| compound | symmetry | system | method | remark | result |
|---|---|---|---|---|---|
| TiSi3O8 | P2/m | +1.5% biaxial strain in the (001) plane, other dimensions held | SevenNet-0 (machine-learned potential) | - | E_strain 7.906 meV atom⁻¹; average in-plane stress (tensile positive) 9.450 GPa |
| Ba3Cu6SiGe2 | C2/m | +2.25% biaxial strain in the (001) plane | PBEsol | doubtful | E_strain 12.29 meV atom⁻¹ |
| ZnSnSCl2 | Cmcm | +1.6% uniaxial strain along [001], other dimensions held | rev-vdW-DF2 | - | E_strain 1.010 meV atom⁻¹; applied uniaxial stress (σ > 0 for tension) 0.973 GPa |
| MgGaSiN3 | Cc | -1% biaxial strain in the (001) plane | SevenNet-l3i5 (machine-learned potential) | - | E_strain 2.685 meV atom⁻¹; average in-plane stress (tensile positive) -3.927 GPa |
| Cu2Al3 | P-3m1 | +1.6% uniaxial strain along [1-100] | EAM (force field) | - | E_strain 2.940 meV atom⁻¹; applied uniaxial stress (σ > 0 for tension) 4.322 GPa |
| quartz-type GeO2 | - | +1.5% uniaxial strain along [1-100] | PET-MAD-S 1.6 (machine-learned potential) | - | E_strain 0.460 meV atom⁻¹; applied uniaxial stress (σ > 0 for tension) 0.698 GPa |
| TiPt2SSe5 | P3m1 | +3% biaxial strain in the (0001) plane, other dimensions held | r2SCAN+D3(BJ) | - | E_strain 22.05 meV atom⁻¹; average in-plane stress (tensile positive) 5.369 GPa |
| Ca3SiO | Imma | -1% uniaxial strain along [010] | r2SCAN | - | E_strain 0.923 meV atom⁻¹; applied uniaxial stress (σ > 0 for tension) -1.305 GPa |
| HgZn4S2Te3 | R3m | +0.5% biaxial strain in the (0001) plane | r2SCAN | - | E_strain 0.352 meV atom⁻¹; average in-plane stress (tensile positive) 0.483 GPa |
| Cu4Ag2PdIn3Sn2 | Pm | +2% uniaxial strain along [001] | r2SCAN | doubtful | E_strain 0.919 meV atom⁻¹ |
| Hg2ZnSb2 | P3m1 | +1% biaxial strain in the (0001) plane | PET-OMAD-S (machine-learned potential) | - | E_strain 0.944 meV atom⁻¹; average in-plane stress (tensile positive) 0.605 GPa |
| Pb3CdSeTe3 | Cm | +1% biaxial strain in the (001) plane | GFN1-xTB (tight binding) | - | E_strain 1.794 meV atom⁻¹; average in-plane stress (tensile positive) 0.990 GPa |
| Ba2Pd6GaAs | R-3m | -1% uniaxial strain along [0001] | PBEsol | - | E_strain 0.460 meV atom⁻¹; applied uniaxial stress (σ > 0 for tension) -0.682 GPa |
| BaCu2SiSe4 | I222 | +1.6% uniaxial strain along [100] | PBEsol | - | E_strain 1.159 meV atom⁻¹; applied uniaxial stress (σ > 0 for tension) 0.998 GPa |
| Sc2TiO5 | Cmcm | +2.4% biaxial strain in the (001) plane, other dimensions held | PBEsol | - | E_strain 16.74 meV atom⁻¹; average in-plane stress (tensile positive) 8.871 GPa |
| LaY2O4 | Cmcm | -0.75% biaxial strain in the (001) plane | HSE06 | - | E_strain 1.508 meV atom⁻¹; average in-plane stress (tensile positive) -2.130 GPa |
| K4TlInCl6 | C2/m | +1.5% biaxial strain in the (010) plane | PET-OMAD-S (machine-learned potential) | - | E_strain 1.353 meV atom⁻¹; average in-plane stress (tensile positive) 0.461 GPa |
| vacancy-ordered double perovskite Rb2PtCl6 | - | +1% biaxial strain in the (001) plane, other dimensions held | r2SCAN | - | E_strain 0.568 meV atom⁻¹; average in-plane stress (tensile positive) 0.318 GPa |
| calcite-type InBO3 | - | +2% uniaxial strain along [1-100], other dimensions held | PET-OMat-S (machine-learned potential) | - | E_strain 3.869 meV atom⁻¹; applied uniaxial stress (σ > 0 for tension) 5.524 GPa |
| URhGa5 | P4/mmm | +2.4% uniaxial strain along [100] | MACE-MPA-0 (machine-learned potential) | - | E_strain 5.431 meV atom⁻¹; applied uniaxial stress (σ > 0 for tension) 3.910 GPa |
| WCo7 | Fm-3m | +2% biaxial strain in the (001) plane, other dimensions held | EAM (force field) | - | E_strain 10.22 meV atom⁻¹; average in-plane stress (tensile positive) 6.638 GPa |
| Ru4Si3Ge | R3 | +1.2% uniaxial strain along [1-100] | MACE-MPA-0 (machine-learned potential) | - | E_strain 1.668 meV atom⁻¹; applied uniaxial stress (σ > 0 for tension) 3.204 GPa |
| GeS2 | I-42d | +2% biaxial strain in the (100) plane | PBEsol | - | E_strain 2.520 meV atom⁻¹; average in-plane stress (tensile positive) 1.075 GPa |
| UOsGa5 | P4/mmm | +2% biaxial strain in the (100) plane | CHGNet 0.3.0 (machine-learned potential) | - | E_strain 2.929 meV atom⁻¹; average in-plane stress (tensile positive) 1.624 GPa |
| Sr2SiGeH12 | R-3m | +2.4% biaxial strain in the (0001) plane, other dimensions held | MACE-MPA-0+D3(BJ) (machine-learned potential) | - | E_strain 2.987 meV atom⁻¹; average in-plane stress (tensile positive) 1.900 GPa |
| WNi8 | I4/mmm | -1.2% uniaxial strain along [100] | MEAM (force field) | - | E_strain 1.407 meV atom⁻¹; applied uniaxial stress (σ > 0 for tension) -3.405 GPa |
| ZrTa2SnSe8 | P2/m | -1% uniaxial strain along [010] | r2SCAN+rVV10 | - | E_strain 0.938 meV atom⁻¹; applied uniaxial stress (σ > 0 for tension) -1.185 GPa |
| C10H6Se2 | P-1 | +2% biaxial strain in the (001) plane | rVV10 | - | E_strain 0.693 meV atom⁻¹; average in-plane stress (tensile positive) 0.462 GPa |
| TiTaIrNi5 | Pmm2 | -0.5% biaxial strain in the (010) plane | HSE12 | - | E_strain 0.733 meV atom⁻¹; average in-plane stress (tensile positive) -2.033 GPa |
| Cs4ZnCdSb2H2 | Pm | +0.5% uniaxial strain along [001] | r2SCAN | - | E_strain 0.027 meV atom⁻¹; applied uniaxial stress (σ > 0 for tension) 0.066 GPa |
| Sc2Bi2TeSe | P4mm | +2% biaxial strain in the (100) plane, other dimensions held | HSE03 | - | E_strain 8.575 meV atom⁻¹; average in-plane stress (tensile positive) 2.470 GPa |
| MoNbAs3 | C2/m | -1.6% biaxial strain in the (100) plane | PET-OMAD-S (machine-learned potential) | - | E_strain 5.900 meV atom⁻¹; average in-plane stress (tensile positive) -3.521 GPa |